Within DFT-HSE06, complex of one oxygen vacancy and 2 fluorine atoms near the a-Al₂O₃/a-InGaZnO₄ interface (1.4 Å into the amorphous Al2O3 from interface 2) (remark: one site in one model; a nearby site is lower; a lower state of another sort isn't counted; a lower structure may be missing; not checked against measurements) is found to have a dissociation energy into 2 separate interstitial F atoms 4.2 Å into amorphous Al₂O₃ (positive if bound), Fermi level at the valence band maximum of amorphous InGaZnO₄ of 2.21 eV, a binding energy (positive if bound) relative to 2 separate atoms of interstitial F 4.2 Å into the amorphous Al₂O₃, Fermi level at mid-gap of amorphous InGaZnO₄ of 2.21 eV and an EB (bound if positive) relative to 2 separate interstitial F atoms at 4.2 Å in a-Al₂O₃, for EF = E_CBM(a-InGaZnO₄) of 2.21 eV.